PBEsol run on MoFeIr6 (P4/mmm), tungsten replacing molybdenum, 1 of 4 replaced (remark: not the ground state) finished: energy of substitution = -0.09 eV
PBEsol run on Ca2RuZn3 (R-3m), Eu substituting for Ca, 1 in 8 finished: energy of substitution = -0.05 eV